LDA run on LiUFe4P4 [Cmmm] (remark: doubtful: it includes the strain energy of another functional's geometry) finished: formation energy referenced to the I4/mmm phases of UFe2P2 and LiFe2P2 = -9.997 meV per atom